At the PBEsol with a finer k-mesh on r2SCAN+rVV10 geometries level, (0001)-oriented wurtzite Al₀.₆₇Sc₀.₃₃N between shorted (111)-oriented aluminum electrodes (8 cation planes thick, ordered alloy with zigzag chains of the rarer cation, fcc Al strained to fit the film, abrupt single-domain model, with 1/3 H added for each outermost cation at its top interface, polarized toward the top interface) (remark: not checked against measurements; an electrode reconstructed; an electrode reconstructed in the reference capacitor; includes any change in the interface's reconstruction) shows an energy change from the stoichiometric interface (relative to H2 at 0 K, uncorrected) of 0.05 eV per H added.
At the r2SCAN+rVV10 level, the reaction Si-CH3 + NH3 → Si-NH2 + CH4 of one molecule with one Si-CH3 bond in hydrogenated a-SiC containing 42 atom % H (Si₄₀C₄₄H₆₀ supercell) (at one 1.88 Å bond picked as typical, with the attacked Si bonded to 4 C, and the leaving C to 3 H and 1 Si at angles of 106°, 108° and 120° to the bond, in the product) (remark: the glass is a bond-switching model) shows a QTAIM charge of the attacked Si center of 2.89 e and a partial charge (Bader) on the molecule's N of -1.63 e.
According to ωB97M-V//ωB97X-D3(BJ), the unimolecular decomposition of the isolated AlCl₂(SH) cation to AlCl₂ + SH⁺ (remark: not checked against measurements) has a dissociation energy at 0 K of 4.34 eV.
At the RPBE + dilute-defect thermodynamics level, interstitial Al in Al3Ni [Pnma] (in an open site, not as a dumbbell, lowest such form found) (remark: not checked against measurements) shows an apparent activation energy of defect formation at 300 °C in the perfectly stoichiometric compound of 2.22 eV, an effective formation energy at 300 °C with 0.2 at.% excess Al of 1.89 eV and an effective formation energy at 300 °C with 0.2 at.% excess Ni of 2.46 eV.
At the rev-vdW-DF2 level, solid Tl(Me)3 (molecular crystal, space group P-1) shows a ρ_calc of 3.048 g/cm3.
At the r2SCAN+rVV10 level, the reaction Si-H* + Ti(OiPr)4 → Si-Ti(OiPr)3* + iPrOH (ligand exchange on a hydrogen-ended surface) on hydrogen-terminated (100) surface of Si₀.₅Ge₀.₅ (2×1 reconstruction, one H per dimer atom) (1.22 nm² surface cell) (remark: one random arrangement of the alloy) shows a d(Ti-Si) of the new bond, product of 2.60 Å.
According to PBE0-D3(BJ)//ωB97X-D3(BJ), the gas-phase reaction Hf(CH3)2Cp2 + cyclo[OSiH2OSiH2OSiH2OSiH2] → Hf(OSiH2OSiH2OSiH2OSiH2CH3)(CH3)Cp2 (second reactant: a molecular model of a siloxane ring of four Si; surface modeled: silica) (remark: not checked against measurements) has an enthalpy of the singlet transition state relative to the separated reactants at 298 K of 64.6 kJ/mol.
According to r2SCAN + spin-orbit coupling, YRh3Si2 [Imma] (r2SCAN structure, axes c < a < b) has a ρλ along the a axis at constant λ of 21.2 ×10⁻¹⁶ Ω m², a ρ₀λ product along b (constant mean free path approximation) of 60.5 ×10⁻¹⁶ Ω m², a product of bulk resistivity and electron mean free path for current along c, with constant mean free path of 61.6 ×10⁻¹⁶ Ω m² and a resistivity times electron mean free path (same λ for all states, from the directional mean of the conductivity) of 37.5 ×10⁻¹⁶ Ω m².
At the r2SCAN+rVV10 level, the etch step *HfF4 + *O + HF(g) + HF(g) → *HfF4-F + *O-H + HF(g) (HF splitting its H-F bond over HfF4 and O, with a second HF as the proton's relay) on am-HfO₂ with 6.7 F per nm² of surface (one Hf at the site coordinated before the step to O at 1.96, 2.03 and 2.03 Å and F at 2.16, 2.18, 2.25 and 2.43 Å, 1.19 nm² simulation cell) (remark: one patch of a glass that a learned potential made; one site of one small amorphous model; the saddle covers only a later part of the step; the saddle may be that of another motion; the surface is metastable, as it has a lower form) shows a q_Bader(O, reacting atom) at the TS of -1.30 e and a q_Bader(Hf, reacting atom) at the TS of 2.82 e.
According to scalar-relativistic r2SCAN, a neutral Ag atom interacting with a neutral Ta atom in vacuum (lowest-energy state found, ratio of the interatomic potential to the unscreened nuclear repulsion) (remark: not checked against measurements; lacks spin-orbit coupling, which matters here) has a Coulomb screening factor for atoms 1.1 Å apart of 0.00337, a Coulomb screening factor for atoms 1.2 Å apart of 0.00232, a Coulomb screening factor for atoms 1.3 Å apart of 0.00160, a Coulomb screening factor for atoms 1.4 Å apart of 0.00109, a Coulomb screening factor for atoms 1.5 Å apart of 0.000744 and a Coulomb screening factor for atoms 1.6 Å apart of 0.000499.
According to r²SCAN, La,Al-codoped polar orthorhombic (Pca2_1) Hf₀.₅Zr₀.₅O₂ with La on 6.25% and Al on 6.25% of the cation sites and compensating vacancies on 3.12% of the O sites (relaxed lattice parameters and positions (zero stress), one Hf₁₄Zr₁₄La₂Al₂O₆₂ SQS, no configurational averaging) (remark: the polar phase is strongly distorted) has an εr^S (static, mean) of 29.3, a κ along the long axis a (static, fixed strain) of 21.2, a clamped static relative permittivity along b of 28.3 and a static dielectric tensor component ε33 at fixed strain, with 3 along the polar axis c of 38.5.
At the HSE06 level, an O vacancy (charge +1; the missing O was bonded to 2 In and 1 Zn; nearest metals Zn at 1.9 Å, In at 2.0 Å, In at 2.0 Å, Ga at 3.3 Å and Zn at 3.6 Å) in a-InGaZnO₄ (cooling rate 3 K/ps) (remark: not checked against measurements; a learned potential made the glass) shows an excess energy over the mean of the next higher and next lower charge states (positive means never the ground state) of 0.78 eV.
At the r²SCAN level, one additional F atom incorporated in an amorphous Ti₃₇Al₂₇C₃₆ matrix (in one simulation cell, at the energetically most favorable site, 1.77, 1.81 and 2.56 Å from neighboring Al atoms) (remark: a learned potential made the glass) shows a fluorine vibrational wavenumber in the fixed host (lowest of three modes) of 197 cm⁻¹, a F local vibrational mode (LVM) frequency (middle of three, fixed host) of 338 cm⁻¹ and a fluorine vibrational wavenumber in the fixed host (highest of three modes) of 516 cm⁻¹.
According to rev-vdW-DF2, the reaction CH3C(O)CHC(O)CH2O* + O* → CH3C(O)CHC(O)CHO* + OH* on Cu(111) (remark: not checked against measurements) has an energy change of the surface reaction, each species adsorbed on its own of -0.19 eV.
At the r²SCAN level, Gd on Si's site in 3C-SiC [F-43m] (charge -1) shows an on-site IFC of Gd (isotropic) of 23.4 eV/Å².
At the r2SCAN ΔSCF on HSE06 geometries level, an N atom (bonded to 3 Si at 1.81 to 1.83 Å; 4.4 Å from the defect's centre; 2.0 Å into the amorphous Si3N4 from the interface at the N face (000-1) of GaN) at an N vacancy (charge +1; 5.5 Å into the amorphous Si3N4 from the interface at the Ga face (0001) of GaN) in a stack of slab of GaN with Si₃N₄-covered polar faces (remark: atoms' shifts narrowly missed their lab check; one small model of the interface; includes this model's interface dipole) shows a N 1s core-level shift (CLS) from the mean binding energy inside the GaN in the absence of the defect of 1.05 eV.
At the harmonic transition-state theory on optB88-vdW//rev-vdW-DF2 level, the elementary step Co(CH₂CHCH₂)(CO)₃* + * → Co(CH₂CHCH₂)(CO)₂* + CO* on Si-terminated CoSi₂(111) (remark: the same calculation in rev-vdW-DF2 missed its lab check on barriers; an adsorbed state has a lower form, perhaps behind a barrier) shows a 200 °C forward rate constant, log10(k/s⁻¹) of 6.7, a 300 °C forward rate constant, log10(k/s⁻¹) of 7.4 and a 400 °C forward rate constant, log10(k/s⁻¹) of 7.9.
At the r2SCAN + spin-orbit coupling level, hexagonal Pb₃Zr₅ [#193] (DFT-r2SCAN optimised crystal structure) shows a ballistic conductance per unit area across the (0001) plane of 0.322 ×10¹⁵ S/m², a ballistic conductance per unit area across the (101̄0) plane of 0.208 ×10¹⁵ S/m², a ballistic conductance per unit area across the (112̄0) plane of 0.212 ×10¹⁵ S/m² and a ballistic conductance per unit area across the (101̄1) plane of 0.294 ×10¹⁵ S/m².
According to r²SCAN, Sb substituting for Te at an undissociated screw dislocation in cubic CdTe [#216] (Burgers vector 1/2⟨110⟩, line along ⟨110⟩, core structure: shuffle set, in the middle of a six-membered ring, one defect per 18.5 Å of line) (remark: not checked against measurements) has a charge transition level ε(+1/-1) at the dislocation core, relative to the bulk VBM of 0.62 eV and a charge transition level ε(0/-1) in the bulk, relative to the VBM of 0.20 eV.
At the HSE06 level, boron-doped wurtzite Al₀.₇₅Sc₀.₂₅N (4.17% of cation sites) (relaxed lattice parameters and positions (zero stress), one Al₃₄Sc₁₂B₂N₄₈ SQS, no configurational averaging) (remark: the same calculation in r2SCAN+rVV10 missed its lab check) shows a high-frequency dielectric constant perpendicular to the c axis of 4.66 and an ε∞ parallel to c of 4.87.
According to transition-state theory on rev-vdW-DF2, a single N adatom on bare TiN(100) (remark: the same calculation in r2SCAN+rVV10 missed its lab check on barriers; the prefactor is assumed, and may be tenfold off) has a Γ_hop per path in the easiest direction at 25 °C of 36 s⁻¹, a Γ_hop per path in the easiest direction at 100 °C of 8100 s⁻¹, a Γ_hop per path in the easiest direction at 250 °C of 4.3e+06 s⁻¹ and a Γ_hop per path in the easiest direction at 400 °C of 1.5e+08 s⁻¹.
According to r²SCAN, P on Nb's site at the coherent twin boundary on (112) in Nb [Im-3m] (after sliding sideways from the ideal structure) (remark: not checked against measurements; the reference site may not be converged) has a segregation energy at the site closest to the fault plane (negative = bound) of -0.227 eV and a minimum segregation energy among sites near the fault, negative if attractive of -0.271 eV.
At the a collision-limit estimate on r2SCAN-D4//PBE0-D3(BJ) level, the gas-phase reaction MoF5(hmds) → MoF5 + hmds (hmds: bis(trimethylsilyl)amido) (remark: not checked against measurements) shows a log10 k∞ (s⁻¹), upper bound, 200 °C of -6.7, a log10 k∞ (s⁻¹), upper bound, 300 °C of -1.7 and a log10 k∞ (s⁻¹), upper bound, 400 °C of 1.7.
At the PBEsol level, polar orthorhombic (Pca21) HfO₂ with Sr on 3.12% of the cation sites and compensating vacancies on 1.56% of the O sites ((111) epitaxial film, 0% biaxial strain, alloy modeled by one Hf₃₁SrO₆₃ SQS) (remark: not checked against measurements) shows an εr^S (static, mean) of 22.4, a through-thickness static dielectric constant at fixed strain of 22.7, a direction-averaged optical permittivity of 5.08, a κ along the long axis a (static, fixed strain) of 20.2, a clamped static relative permittivity along b of 24.1 and a static dielectric tensor component ε33 at fixed strain, with 3 along the polar axis c of 22.9.